DFT results

| Formula | Space group | Theory | Result |
|---|---|---|---|
| AgCuSe | Pnma | r2SCAN | electron DOS effective mass 0.57 m_0; conduction band effective density of states Nc at 300 K 1.1e+19 per cm³; energy distance from the lowest conduction band to the next 0.94 eV; effective mass of holes 0.69 m_0; valence-band density-of-states effective mass 2.3 m_0; Nv at 300 K 8.7e+19 per cm³ |
| Ba2RuIrO6 | R-3m | r2SCAN | electron DOS effective mass 13 m_0; conduction band effective density of states Nc at 300 K 1.2e+21 per cm³; ΔE to next CB (same spin) 0.02 eV; effective mass of holes 1.5 m_0; valence-band density-of-states effective mass 4.7 m_0; Nv at 300 K 2.5e+20 per cm³ |